Calculated properties

Q: What does PBEsol give for the band of the rock of CH3 bonded to Si (mixed with the antisymmetric Si-C stretch of CH3 bonded to Si; the 2nd highest in wavenumber of 3 such; 2 modes per cell) at the reacting site after the step O-H* + SiMe3(OEt) → O-SiMe3* + EtOH on amorphous SiO2 with 4.1 OH per nm² (1.5 nm² cell) (remark: not checked against measurements; one small patch, and a learned potential made the glass; the product may have lower forms)?
A: The infrared intensity (per cell, field normal to the surface) is 6.5 km/mol.